Formula; Symmetry; Case; Method; Remark; Result
Zr2Fe3Si; #194; -; HISS; -; "density of states N(E) averaged over approximately EF ± 0.4 eV 0.412 states/eV per atom; spin polarization around the Fermi energy -15.39 %; highest spin magnetic moment among all atomic sites 2.897 μB"
CrV2S4; #2; iodine substituting for sulfur (5-fold site), site fraction 1/16; GGA-PBEsol; -; ΔE_sub 2.02 eV
NiSn2; #225; neutral vacancy on the nickel sublattice, 24 atoms per supercell; r²SCAN; doubtful; density of states N(E) averaged over approximately EF ± 0.4 eV 0.357 states/eV per atom
Y5RuCu4; -; film, in (110) orientation,, roughly 7 Å in thickness, outermost Cu sites occupied by Pd; GGA-PBEsol; -; "average distance from each atom to its closest neighbor 2.862 Å; thickness between the outermost atoms 4.959 Å; substituent–host NN distance in the slab 2.801 Å"